Calculated properties

crystal & symmetry & case & method & remark & result \\
\hline
O vacancy near the SiO2/Si3N4 interface & - & within a-SiO2, 2.6 Å beyond interface 2, first shell of 2 Si & HISS & one site in one model; shallow levels aren't counted & thermodynamically stable charge state with EF at the valence band maximum of amorphous Si3N4 2 e; equilibrium charge state at EF = EC in a-Si3N4 0.00 e \\
the gas-phase ion-pair formation e⁻ + MgCl(OSiMe3) → MgCl⁻ + OSiMe3⁺ (rearranged) + e⁻ & - & - & PBE0-D3(BJ)//ωB97X-D3(BJ) & not checked against measurements & reaction threshold energy from thermochemistry at 0 K 9.19 eV \\
amorphous In-Ga oxide (In:Ga = 3:1) & - & O atom (of a hydroxyl; neighbours In at 2.10 Å (which has 5 O), In at 2.24 Å (6 O); H at 0.982 Å; 0.98 Å from the defect) at interstitial H (charge -1; as a hydroxyl; nearest metals In at 2.5 Å, In at 2.5 Å, In at 2.8 Å, In at 3.0 Å and In at 3.1 Å) & HSE06 ΔSCF on r²SCAN geometries & a learned potential made the glass; it may ionize in a larger cell; metals trap two of the electrons, and in HSE06 such forms are almost never as stable as charge +1; includes a lasting rearrangement of the glass; without the cell's charged background, about 0.2 eV higher per unit of positive charge & ΔEB(O 1s) with respect to the pristine-film O average 0.53 eV \\
α-cristobalite SiO2(101) with 4.9 single silanols per nm² & - & C atom (in C7H13HfN2; bonded to H, 2 C and Hf; one of 5 alike) of the adsorbed product of the step O-Hf(C5H5)(NMe2)2* + NH3 → O-Hf(C5H5)(NH2)(NMe2)* + HNMe2 (earlier: HfCp(NMe2)3 binds at O-H and loses NMe2 as HNMe2), coverage 0.61 per nm² & r²SCAN on r²SCAN+rVV10 geometries & the product may have lower forms & Bader charge on C in the ground state -0.19 e; Bader charge of C with the core hole (hole charge included) -1.28 e; increase in the adsorbate's Bader electron population with the core hole (an overestimate of the charge transfer) 0.10; peak-to-peak variation of the initial-state carbon 1s shift among like atoms 0.12 eV \\
a-In2O3 & - & O atom (bonded to 3 In at 2.11 to 2.14 Å), undefected host, quenched structure no. 1 & r²SCAN with semicore states & such values missed their lab check; a learned potential made the glass & ¹⁷O QCC (C_Q) 4.78 MHz \\
Si(100)-(2×1), with one H on each dimer atom, then modified (added HF: 2.5 per nm²) & - & recoil ejection of SiF3 from the surface, kick along the outward normal to the group SiF3 as a whole, which has 1 Si-Si bond to the surface and whose Si lies 0.93 Å below the highest atom, 1.18 nm² cell at 0 K & r2SCAN & this method missed its lab check on differences between elements' cohesive energies & frozen-geometry removal energy E_rem of neutral SiF3 2.85 eV \\
a-InGaZnO4 (low density, 5.24 g/cc) & - & O atom (bonded to 2 In and 1 Ga; 3.49 Å from the defect) at interstitial H (charge -1; as H on metal; nearest metals Zn at 1.7 Å, Zn at 1.8 Å, Ga at 3.3 Å, In at 3.5 Å and In at 3.6 Å) & r2SCAN & not checked against measurements; a learned potential made the glass; usually not the lowest form at this charge; includes a lasting rearrangement of the glass; without the cell's charged background, about 0.2 eV higher per unit of positive charge; with the core hole its sign may differ & initial-state O 1s binding energy relative to the average for oxygen in the defect-free film -0.23 eV; initial-state contribution to the O 1s binding energy shift, referenced to the same atom with no defect present 0.21 eV \\
amorphous Ga2O3 & - & O atom (bonded to 3 Ga; 3.79 Å from the defect) (the higher in coupling of 2 such) at interstitial H (charge -1; as H on metal; nearest metals Ga at 1.6 Å, Ga at 2.0 Å, Ga at 2.7 Å, Ga at 2.8 Å and Ga at 3.2 Å) & LAK on r²SCAN geometries & such values missed their lab check; a learned potential made the glass; usually not the lowest form at this charge & ¹⁷O QCC (C_Q) 5.47 MHz \\
Langmuir–Hinshelwood step N(CH3)2* + H2O* → HN(CH3)2* + OH* on Mo(111) & - & - & harmonic transition-state theory on RPBE//rev-vdW-DF2 & - & log10 of the forward rate coefficient in s⁻¹ per surface site at 200 °C, for unit coverages of the reactants 8.9; log10 of the forward rate coefficient in s⁻¹ per surface site at 300 °C, for unit coverages of the reactants 9.4; log10 of the forward rate coefficient in s⁻¹ per surface site at 400 °C, for unit coverages of the reactants 9.8; base-10 logarithm of the per-site reverse rate constant in s⁻¹ at 300 °C and unit coverages 4.4 \\
gas-phase reaction NbH3Cp2 → NbHCp2 + H2 & - & - & ωB97M(2)//PBE0-D3(BJ) & not checked against measurements & reaction enthalpy at 298 K 99.1 kJ/mol \\
P at the Σ7 (321)[-111] symmetric tilt grain boundary in fcc Ir & - & substituting for Ir 0.8 Å from the boundary plane, one solute atom per 0.83 nm² & r2SCAN & this method missed its lab check; the solute relaxes over 1 Å off that site & energy change on moving the solute from a substitutional site in bulk Ir to the segregation site -1.49 eV \\
gas-phase reaction RhCl3 → RhCl2 + Cl & - & - & r²SCAN+rVV10//PBE0-D3(BJ) & not checked against measurements; a ground state's spin is unsure & reaction enthalpy at 298 K 235.6 kJ/mol \\
the reaction SiClF2* → SiClF* + F* on Si-terminated CoSi2(111) & - & - & rev-vdW-DF2 & this method missed its lab check & transition-state energy relative to the adsorbed reactant 0.59 eV \\
unimolecular dissociation pathway Sb(NH2)2⁻ → NH2⁻ + Sb(NH2) in vacuum & - & - & ωB97M-V//ωB97X-D3(BJ) & not checked against measurements; a ground state's spin is unsure & ΔE of dissociation at 0 K 2.86 eV \\
O_Bi point defect in suspended monolayer BiOCl & - & - & dielectric-dependent range-separated hybrid r²SCAN & a further charge may be stable & stable charge state at midgap Fermi level -1 e; maximum stable charge state 2 e; smallest stable q (signed) -2 e \\
the aqueous cleavage of the Si-Si bond of Si(SiH3)3-SiH3 (a cluster model of silicon) by HF2⁻ & - & 3 further explicit waters, etchant at 1 mol/L, associative path & r²SCAN-D4/SMD//B3LYP-D4 & this method missed its lab check & Gibbs free energy of the reactant complex relative to the separated reactants at 25 °C 30.7 kJ/mol; G(TS1) − ΣG(isolated reactants) at 25 °C (Si–F bond formation and 2 H transfers) 72.8 kJ/mol; ΔG(INT) vs. separated reactants (adduct, 25 °C) 70.3 kJ/mol; G_rel(TS2) for Si-Si scission and H transfer (T = 25 °C, isolated reactants = 0) 136.7 kJ/mol; G(product complex) − G(separated reactants) at 25 °C -13.3 kJ/mol \\
gaseous CoBr(CO) & - & name: bromo(carbonyl)cobalt & binary-encounter-Bethe (BEB) theory on Hartree-Fock orbitals with an ωB97M-V threshold & not checked against measurements; Hartree-Fock's electronic state may differ from DFT's & total electron ionization cross section at 70 eV 9.65 Å²; total electron ionization cross section at 100 eV 9.58 Å²; total electron ionization cross section at 200 eV 8.05 Å²; total electron ionization cross section at 500 eV 5.07 Å²; total electron ionization cross section at 1000 eV 3.19 Å² \\
3C-SiC & F-43m & Ca on Si's site, charge +1, 3 unpaired electrons, no free-carrier scattering, 1e20 defects/cm³ & HSE06 (partly with r²SCAN force constants) + T-matrix and Boltzmann transport & the same calculation in r2SCAN missed its lab check on dopants that give free carriers; the defect's scattering is probably a little low; leaves out scattering by the defect's spin or reorientation; may not be converged in the phonon mesh; from a small supercell, whose images affect the defect strongly & phononic thermal conductivity kph at 200 K 193 W m⁻¹ K⁻¹; phononic thermal conductivity kph at 400 K 138 W m⁻¹ K⁻¹; phononic thermal conductivity kph at 600 K 107 W m⁻¹ K⁻¹ \\
bare Ru(0001) & - & ordered monolayer of the phosphonic acid C6H7O3P (R-PO(OH)2 → RPO3* + H2, R = phenyl), 3.17 molecules per nm², 1 per cell & rev-vdW-DF2 & this kind of calculation missed its lab check & film thickness from the topmost atom of the uncoated substrate to the topmost atom of the monolayer, ignoring hydrogen 7.1 angstrom \\
reaction CO* → C* + O* on Al/Ni-terminated NiAl(110) precovered with 8.5 CO per nm² & - & slab cell with a surface area of 0.94 nm² & optB88-vdW//rev-vdW-DF2 & the same calculation in rev-vdW-DF2 missed its lab check on clean surfaces' barriers; the barrier may be too high, as the path starts above the reactants' lowest state; the saddle has no imaginary mode on a rigid slab; the surface itself rearranges; the saddle is mainly another motion than the bond's breaking & transition-state energy relative to the adsorbed reactant 1.73 eV; Ea,app (from the gas-phase reactant) 1.35 eV; coverage-induced shift of the transition-state energy from its clean-surface value, both relative to the gas phase 1.05 eV \\
the gas-phase reaction WCl5 + Si(OH)(CH3)(OSiH3)2 → W(OSi(CH3)(OSiH3)2)Cl4 + HCl & - & second reactant: a molecular model of a silanol beside a methyl; surface modeled: a low-k organosilicate & ωB97M-V//ωB97X-D3(BJ) & not checked against measurements; strong spin-orbit coupling is left out & enthalpy of the doublet transition state relative to the separated reactants at 298 K -25.6 kJ/mol \\
bare (100) face of TiN & - & reaction RuO4 → RuO3* + O* at a full inhibitor layer of ethanol (bound by EtOH → C2H5O* + ½ H2; 6.7 per nm²), 10 Pa gas pressure, 1.78 nm² cell & transition-state theory on optB88-vdW//r²SCAN+rVV10 & not checked against measurements; a higher saddle may lie on the way; a surface atom is drawn up, over an unknown barrier; from a constrained structure, not a true saddle; its electronic state is in doubt; the adsorbed precursor is ionized, so this holds only at about one per cell; with estimated vibrations & log10(r_net / s⁻¹) per site at 150 °C, competing reactions neglected 4.3; log10(r_net / s⁻¹) per site at 250 °C, competing reactions neglected 4.3; log10(r_net / s⁻¹) per site at 350 °C, competing reactions neglected 4.2 \\
aluminum nitride & - & (H_i + v_N) complex, charge -1, spin 1/2, about C1 symmetry, nucleus: Al with 3 N at 1.90 to 1.92 Å, with the most spin & HSE06 & the isotropic part lacks core polarization & a_iso(²⁷Al) 255 MHz; ²⁷Al dipolar hyperfine coupling b (A∥ = a_iso + 2b) 17.6 MHz \\
rutile GeO2 & P42/mnm & interstitial Ru & HSE06 & this charge state isn't settled & nearest-neighbor Ru-O distance (charge state +4) 1.86 angstrom; nearest-neighbor Ru-O distance (charge state +3) 1.92 angstrom; nearest-neighbor Ru-O distance (charge state +2) 1.96 angstrom \\